| Formula | Symmetry | Case | Functional | Remark | Result |
|---|---|---|---|---|---|
| GeSi9 | R3m | Ga substituting for Si (site 5 of 9), 1 in 36 | LDA | doubtful: it includes the strain energy of another functional's geometry | substitutional energy 0.68 eV |
| CaEu | P6̄m2 | (112̄0) surface plane, 9.7-Å-thick slab | PBE | - | maximum local spin moment 7.114 μ_B |
| Ge₂S₅Sc₂ | P3̄m1 | - | HSE06 | - | calculated VBM–CBM gap 1.36 eV |
| KNa₂Nb₂O₉Ta | Pm | - | PBEsol | - | formation energy per atom -2.65 eV atom⁻¹ |